Computed values

Q: What does LDA give for CHf5N4 in R-3m, No. 166 (+1.5% biaxial strain in the (0001) plane)?
A: The density of states within about 0.2 eV of the Fermi level is 0.273 states/eV per atom, the energy relative to the unstrained cell is 7.908 meV/atom and the mean in-plane stress, positive in tension is 7.916 GPa.

Task: estimate the PBE result for scandium indium nitride (Sc2InN3) in Immm, No. 71 (at 2 GPa).
Answer: lattice constant a 3.242 Å, lattice constant b 4.572 Å, lattice constant c 9.652 Å, density 5.728 g/cm³, mean distance to the nearest neighbour 2.241 Å and shortest distance from Sc to its first shell of neighbours 2.218 Å

Task: estimate the PBE result for an atomically thin sheet of hafnium zirconium tin sulfide (HfZrSn4S12) (+4% uniaxial strain along a shortest lattice vector, other dimensions held).
Answer: computed smallest direct gap 1.195 eV

Task: estimate the WC result for tin aluminum hafnium oxide (SnAl2HfO6) in P4/mmm, No. 123.
Answer: mean electron mass 0.47 m_e

Task: estimate the r2SCAN+D3(BJ) result for Ge2O8SiSn in C2/m, No. 12 (+1.5% biaxial strain in the (001) plane).
Answer: computed band gap 2.72 eV

Q: What does MS2 give for gallium aluminum arsenide (GaAl2As3) in P3m1, No. 156 (+0.8% uniaxial strain along [1-100])?
A: The hole mass (harmonic mean over directions) is 0.225 m_e, the energy relative to the unstrained cell is 0.536 meV/atom and the uniaxial stress, positive in tension is 0.939 GPa.

Q: What does PBE give for anti-CdI2-type Ti2O in P-3m1 (remark: doubtful: it includes the strain energy of another functional's geometry)?
A: The energy of formation is -1.80 eV/atom.

Task: estimate the r2SCAN result for Ag9In2Sn in P2/m.
Answer: energy of formation -0.01 eV/atom